DFT results

compound & case & theory & remark & result \\
\hline
acid hydrolysis of the Si–O bond in the SiO$_2$ cluster model Si(OH)$_2$F-OSiH$_3$ by aqueous H$_3$O⁺ & 1 M etchant, 6 more waters treated explicitly, associative channel & ωB97M-V/SMD//B3LYP-D4 & this method missed its lab check; probably too high, as the hydronium must stay beside the bond & complexation free energy at 25 °C (reactant complex minus separated reactants) 19.4 kJ mol⁻¹; Gibbs free energy of the first transition state (Si-O bond formation) relative to the separated reactants at 25 °C 52.0 kJ mol⁻¹; free-energy difference at 25 °C (first intermediate, an adduct, minus separated reactants) 39.4 kJ mol⁻¹; ΔG of the second intermediate vs. separated reactants (adduct, 25 °C) 64.2 kJ mol⁻¹; Gibbs free energy change for forming the third intermediate (adduct) from the isolated reactants at 25 °C 62.9 kJ mol⁻¹; ΔG‡ of TS4 (Si–O bond scission) measured from the separated reactants at 25 °C 63.0 kJ mol⁻¹ \\
aluminum arsenide (AlAs) & $\mathrm{Fe_{Al}}$ defect, charge state -1, 4 unpaired electrons, free-carrier scattering neglected & r²SCAN + T-matrix and Boltzmann transport & this method missed its lab check on dopants that give free carriers; the defect's scattering is probably a little low; leaves out scattering by the defect's spin or reorientation & concentration of defects at which the phonon thermal conductivity at 300 K falls by 10% 5.5e+18 per cm³; concentration of defects at which the phonon thermal conductivity at 300 K falls by 50% 8.5e+19 per cm³ \\